First-principles data

compound	symmetry	theory	result
LiCu₂P₂	I4/mmm	DFT-PBEsol	electron-phonon resistivity at 300 K 10 μΩ·cm
LiTaO₂	R3m	DFT-PBEsol	lowest eigenvalue of the piezoelectric strain tensor d_3jk (field along polar axis 3) -0.4 pC/N; maximum thickness-shear mode (TSM) coupling k² 13.8 %; maximum e31,f 1.36 C m⁻²; maximum energy harvesting figure of merit e31,f²/ε 12.4 GPa